{"formula": "orthorhombic V6MnFe5", "sg": "Immm, No. 71", "xc": "DFT-r2SCAN", "elastic constant C11 [GPa]": 242, "elastic constant C12 [GPa]": 48.1, "elastic constant C13 [GPa]": 43.8, "elastic constant C22 [GPa]": 238, "elastic constant C23 [GPa]": 48.7, "elastic constant C33 [GPa]": 242}